PBEsol ΔSCF on r2SCAN+rVV10 geometries gives an Al atom (in CH3AlCl; bonded to C and Cl, and to Br of the surface) of reacted AlMe2Cl (split into CH3AlBrCl (with Br from the slab, with no bond to the surface) and CH3 (on Si)) on Si(100)-(2×1), with one Br on each dimer atom (coverage 0.85 per nm²) (remark: its lab check passed, but had no case like this; its calibration, in a metal, may not carry over; other products may be lower) an Al 2p3/2 core-level binding energy (CLBE, from the surface's pre-adsorption vacuum level, aligned to one measured peak) of 79.35 eV.

LAK on r2SCAN geometries gives an O atom (bonded to 1 In and 3 Zn; 3.76 Å from the defect) (the lower in coupling of 2 such) at an O vacancy (charge 0; the missing O was bonded to 1 In and 3 Zn; nearest metals Zn at 1.7 Å, In at 2.4 Å, Zn at 2.4 Å, Zn at 2.7 Å and Zn at 3.0 Å) in amorphous In-Zn mixed oxide with a molar In-to-Zn ratio of 1:2 (remark: such values missed their lab check; a learned potential made the glass) a ¹⁷O quadrupole coupling constant (C_Q) of 2.39 MHz.

rev-vdW-DF2 predicts that CH2CO adsorbed on the NiSi (010) facet terminated by nickel and silicon (b axis shortest, c axis longest) has a ΔE_ZPE upon adsorption of 0.1 eV, a net atoms-in-molecules (AIM) charge of the adsorbate of -1.47 e, a Δφ on adsorption at 1.16 nm² per adsorbate of -0.16 eV and a highest unscaled harmonic adsorbate frequency ω_max of 3129 cm⁻¹.

r2SCAN+rVV10 predicts that the etch reaction 1/2 Y2O3(s) + 3 CH3OH(g) → Y(OCH3)3(g) + 1.5 H2O(g) of bulk Y2O3 (Ia-3) has a net reaction energy per atom removed of 2.91 eV.